DFT results

formula & space group & system & functional & result \\
\hline
monoclinic Pd$_7$Ga$_3$ & C2/m, No. 12 & r²SCAN geometry, b < c < a setting & GGA-PBEsol & resistivity-mean free path product ρλ in the constant-λ approximation (from the orientationally averaged conductivity) 19.7 ×10⁻¹⁶ Ω m² \\
tetragonal BaHg$_2$Tl$_2$ & P4$_2$/mnm, No. 136 & geometry optimized at the r²SCAN level & GGA-PBEsol & product of bulk resistivity and electron mean free path for current along a, with constant mean free path 37.5 ×10⁻¹⁶ Ω m²; ρ₀λ product along c (constant mean free path approximation) 22.6 ×10⁻¹⁶ Ω m²; resistivity-mean free path product ρλ in the constant-λ approximation (from the orientationally averaged conductivity) 30.7 ×10⁻¹⁶ Ω m² \\